Computed values

formula, system, theory, remark, result
amorphous In-Ga-Zn oxide (In:Ga:Zn = 2:1:2), "O atom (neighbours Ga at 1.91 Å (which has 4 O), In at 2.20 Å (5 O), In at 2.30 Å (6 O), In at 2.50 Å (6 O); 2.46 Å from the defect) at an O vacancy holding one H (charge +1; as H on metal; the missing O was bonded to 2 In and 1 Ga; nearest metals In at 2.0 Å, Ga at 2.0 Å, In at 2.1 Å, Ga at 3.2 Å and Zn at 3.6 Å)", LAK on r2SCAN geometries, such values missed their lab check; a learned potential made the glass; includes a lasting rearrangement of the glass, ¹⁷O quadrupole coupling C_Q (eQV_zz/h) -2.36 MHz; EFG asymmetry parameter η 0.36
amorphous In-Zn oxide (In:Zn = 5:1), "O atom (bonded to 4 In at 2.13 to 2.37 Å), defect-free, quenched sample 7", LAK on r2SCAN geometries, such values missed their lab check; a learned potential made the glass, ¹⁷O quadrupole coupling C_Q (eQV_zz/h) 1.82 MHz